crystal  space group  system  functional  remark  result  experimental value
Rb2MnVF8  P2/c  -  PBE+U  -  highest spin magnetic moment among all atomic sites 3.860 μ_B  -
hexagonal ordered MnS$_{0.5}$Se$_{0.5}$  P-6m2, No. 187  -1% axial strain in the [1-100] direction  LAK  -  highest spin magnetic moment among all atomic sites 4.127 μ_B  -
cubic BaPbFeBiO$_{6}$  F-43m, No. 216  FM  DFT-PBE  -  highest spin magnetic moment among all atomic sites 2.370 μ_B  -
CoPdF4  Cmmm  +1.5% biaxial strain in the (001) plane  DFT-PBE  -  highest spin magnetic moment among all atomic sites 2.559 μ_B; average in-plane stress (tensile positive) 1.400 GPa  -
trigonal VSnS$_{4}$  P3m1, No. 156  -  DFT-HSE06  -  highest spin magnetic moment among all atomic sites 1.293 μ_B  -
tetragonal TaCrN$_{2}$  P4/mmm, No. 123  under biaxial strain of +4.5% in the (001) plane  DFT-HSE06  -  highest spin magnetic moment among all atomic sites 3.256 μ_B  -
tetragonal Li$_{2}$FeTe$_{2}$  P-4m2, No. 115  (001) biaxial strain, ε$_{∥}$ = +1%, ε$_{⊥}$ = 0  DFT-r2SCAN  not the ground state  highest spin magnetic moment among all atomic sites 3.488 μ_B  -
BiMn2SbO6  R3  -  RPBE  -  highest spin magnetic moment among all atomic sites 3.357 μ_B  -
rhombohedral MnS  R-3m, No. 166  under biaxial strain of -2.4% in the (0001) plane  PBE+U  -  highest spin magnetic moment among all atomic sites 4.471 μ_B  unstrained MnS (α, Fm-3m): ordered moment = 5 μB (for Mn, low temperature, neutron diffraction)
orthorhombic CrAsO$_{4}$  Cmcm, No. 63  -  DFT (LDA)  not the ground state  highest spin magnetic moment among all atomic sites 2.333 μ_B  -
orthorhombic MnSeO$_{4}$  Cmcm, No. 63  magnetic moments reversed on every other (001) plane  DFT-r2SCAN  -  highest spin magnetic moment among all atomic sites 4.531 μ_B; energy relative to the FM-initialized state -23.02 meV per Mn atom  MnSeO4 (α, NiSO4 type, Cmcm): ordered moment = 4.76 μB (for Mn, 5 K, neutron diffraction)
orthorhombic MnPbO$_{4}$  Cmmm, No. 65  -  LDA+U  -  highest spin magnetic moment among all atomic sites 3.009 μ_B  -
cubic ZrVF$_{6}$  Fm-3m, No. 225  -  DFT-PBE  -  highest spin magnetic moment among all atomic sites 2.158 μ_B  -
Eu3ZrBi3Sb2  P63/mcm  -  PBE+U  -  highest spin magnetic moment among all atomic sites 6.740 μ_B  -
Ba2LiOsO6  Fm-3m  -0.75% biaxial strain in the (111) plane  DFT-PBEsol  doubtful: the smearing may have much effect on the result  highest spin magnetic moment among all atomic sites 0.000 μ_B  -
orthorhombic CsFeNiF$_{5}$  Imma, No. 74  -  DFT-r2SCAN  -  highest spin magnetic moment among all atomic sites 3.690 μ_B  -